DFT results

Q: What does r2SCAN+rVV10 give for a surface O atom (bonded to 3 Hf; 3.9 Å below the adsorbate-free surface's top heavy atom) beside reacted WCl6 (split into Cl5W (on Hf and O) and Cl (on Hf)) on amorphous HfO2 with a surface OH density of 6.7 nm⁻² (coverage 0.84 × 10¹⁴ cm⁻²) (remark: one small patch, and a learned potential made the glass; other products may be lower)?
A: The length of the shortest oxygen–hafnium bond is 2.01 Å and the maximum O–Hf bond length is 2.16 Å.